monoclinic ZrO2 (space group P21/c), Fe on Zr's site, charge -1, 5 unpaired electrons; r²SCAN; on-site IFC of Fe (softest axis) 9.4 eV/Å²; intermediate principal on-site spring constant k$_{mid}$ of iron 11.7 eV/Å²; on-site force constant of Fe along the stiffest direction 12.2 eV/Å²
beta-Ga2O3 (space group C2/m), Fe on Ga's site, octahedral Ga site, charge +1, 2 unpaired electrons; r²SCAN; on-site IFC of Fe (softest axis) 25.9 eV/Å²; intermediate principal on-site spring constant k$_{mid}$ of iron 28.9 eV/Å²; on-site force constant of Fe along the stiffest direction 31.0 eV/Å²